orthorhombic AuF₃ (space group P2₁2₁2₁, orthorhombic) | r2SCAN+rVV10 | position of the strongest Raman peak 619 cm^-1 | Raman scattering efficiency of the strongest peak above 50 cm⁻¹ 757.1 10⁻⁹ per cm and steradian | combined scattering efficiency of all Raman peaks above 50 cm⁻¹ (longitudinal optical phonons omitted) 3243.0 10⁻⁹ per cm and steradian | integrated intensity of the strongest Raman peak relative to the total above 50 cm⁻¹ (LO modes excluded) 23 % | maximum zone-center phonon frequency without the nonanalytic correction 637 cm^-1
orthorhombic CuK₂CsSi₄ (space group Ama2, orthorhombic) | DFT-r2SCAN | position of the strongest Raman peak 490 cm^-1 | Raman scattering efficiency of the strongest peak above 50 cm⁻¹ 2167.1 10⁻⁹ per cm and steradian | combined scattering efficiency of all Raman peaks above 50 cm⁻¹ (longitudinal optical phonons omitted) 5855.5 10⁻⁹ per cm and steradian | integrated intensity of the strongest Raman peak relative to the total above 50 cm⁻¹ (LO modes excluded) 37 % | maximum zone-center phonon frequency without the nonanalytic correction 490 cm^-1
orthorhombic IF₇ (space group Pmn2₁, orthorhombic) | r2SCAN+rVV10 | position of the strongest Raman peak 619 cm^-1 | Raman scattering efficiency of the strongest peak above 50 cm⁻¹ 105.8 10⁻⁹ per cm and steradian | combined scattering efficiency of all Raman peaks above 50 cm⁻¹ (longitudinal optical phonons omitted) 300.1 10⁻⁹ per cm and steradian | integrated intensity of the strongest Raman peak relative to the total above 50 cm⁻¹ (LO modes excluded) 35 % | maximum zone-center phonon frequency without the nonanalytic correction 713 cm^-1
KCu2TaS4 (space group Ama2) | DFT-r2SCAN | position of the strongest Raman peak 434 cm^-1 | Raman scattering efficiency of the strongest peak above 50 cm⁻¹ 407.6 10⁻⁹ per cm and steradian | combined scattering efficiency of all Raman peaks above 50 cm⁻¹ (longitudinal optical phonons omitted) 2346.9 10⁻⁹ per cm and steradian | integrated intensity of the strongest Raman peak relative to the total above 50 cm⁻¹ (LO modes excluded) 17 % | maximum zone-center phonon frequency without the nonanalytic correction 434 cm^-1
trigonal Mg₂SrN₂ (space group P-3m1, trigonal) | r2SCAN+rVV10 (remark: with a line 93% as strong at 437 cm⁻¹) | position of the strongest Raman peak 364 cm^-1
tetragonal InPb₂Cl₅ (space group I4/mcm, tetragonal) | r2SCAN+rVV10 | position of the strongest Raman peak 209 cm^-1 | Raman scattering efficiency of the strongest peak above 50 cm⁻¹ 632.2 10⁻⁹ per cm and steradian | combined scattering efficiency of all Raman peaks above 50 cm⁻¹ (longitudinal optical phonons omitted) 1669.7 10⁻⁹ per cm and steradian | integrated intensity of the strongest Raman peak relative to the total above 50 cm⁻¹ (LO modes excluded) 38 % | maximum zone-center phonon frequency without the nonanalytic correction 218 cm^-1
orthorhombic SnI₂ (space group Pnma, orthorhombic) | r2SCAN+rVV10 | position of the strongest Raman peak 127 cm^-1 | Raman scattering efficiency of the strongest peak above 50 cm⁻¹ 5654.2 10⁻⁹ per cm and steradian | combined scattering efficiency of all Raman peaks above 50 cm⁻¹ (longitudinal optical phonons omitted) 13104.7 10⁻⁹ per cm and steradian | integrated intensity of the strongest Raman peak relative to the total above 50 cm⁻¹ (LO modes excluded) 43 % | maximum zone-center phonon frequency without the nonanalytic correction 148 cm^-1
orthorhombic CsBr₃ (space group Pnma, orthorhombic) | DFT-r2SCAN | position of the strongest Raman peak 71 cm^-1 | Raman scattering efficiency of the strongest peak above 50 cm⁻¹ 634.7 10⁻⁹ per cm and steradian | combined scattering efficiency of all Raman peaks above 50 cm⁻¹ (longitudinal optical phonons omitted) 2878.0 10⁻⁹ per cm and steradian | integrated intensity of the strongest Raman peak relative to the total above 50 cm⁻¹ (LO modes excluded) 22 % | maximum zone-center phonon frequency without the nonanalytic correction 207 cm^-1